Simulation summary

Task: estimate the rev-vdW-DF2//r²SCAN+rVV10 result for the reaction Ru(CO)3(tmm·H)* + H2 → RuH(CO)3(tmm·H)* + H* (with that H on an atom that held the fragment) on methylated amorphous SiO2 (a model of SiOCH), with 2.8 Si-CH3 and 1.4 OH per nm², carrying the product of O-H* + Ru(tmm)(CO)3 → O-Ru(CO)3(tmm·H)* (1.45 nm² supercell) (remark: not checked against measurements; one patch of a glass that a learned potential made; the precursor's own reaction is doubtful; the reference surface relaxed to a lower form; the slab may have a lower form; the surface rearranged as it relaxed).
Answer: apparent barrier (transition state vs. separated reactants) 1.19 eV and ΔE_rxn (separated reactants → adsorbed products) 0.22 eV